Computed values

We ran ωB97X-D3(BJ) on the TS of the protolysis PtF6(g) + CH3OH(g) → Pt(CH3O)F5(g) + HF(g) (triplet path, step 1 of 2) and found that its Pt–F distance (bond broken in the reaction) is 2.14 angstrom, its platinum-fluorine bond order from Mayer analysis for the bond that the reaction breaks is 0.30, its H–O distance (bond broken in the reaction) is 6.07 angstrom, its hydrogen-oxygen bond order from Mayer analysis for the bond that the reaction breaks is 0.00, its separation of the platinum and oxygen atoms between which the reaction forms a bond is 5.14 angstrom and its Mayer bond order of the Pt–O bond formed in the reaction is 0.00. We ran ωB97X-D3(BJ) on the transition state for the gas-phase ligand-exchange reaction PtF6 + BCl3 → PtClF5 + BCl2F (triplet path, step 2 of 2) and found that its Pt–F distance (bond broken in the reaction) is 2.55 angstrom, its platinum-fluorine bond order from Mayer analysis for the bond that the reaction breaks is 0.08, its B–Cl distance (bond broken in the reaction) is 4.24 angstrom, its boron-chlorine bond order from Mayer analysis for the bond that the reaction breaks is 0.00, its separation of the platinum and chlorine atoms between which the reaction forms a bond is 3.09 angstrom and its Mayer bond order of the Pt–Cl bond formed in the reaction is 0.17.